Computed values

compound	symmetry	method	result
monoclinic NiSnTe$_{4}$	P2/m	r²SCAN+rVV10	total DOS at the Fermi energy calculated with SOC 0.38 per eV per atom
hexagonal ordered Hf$_{0.5}$Zr$_{0.5}$Sb$_{0.5}$P$_{0.5}$	P6$_{3}$mc	r2SCAN	total DOS at the Fermi energy calculated with SOC 0.22 per eV per atom
orthorhombic ordered Mg$_{0.5}$Zn$_{1.5}$Ir	Cmmm	r2SCAN	total DOS at the Fermi energy calculated with SOC 0.26 per eV per atom; cohesive energy E$_{c}$ including the spin-orbit interaction 3.39 eV atom⁻¹
monoclinic Ba$_{2}$Pd$_{6}$GeSb	C2/m	r2SCAN	total DOS at the Fermi energy calculated with SOC 0.42 per eV per atom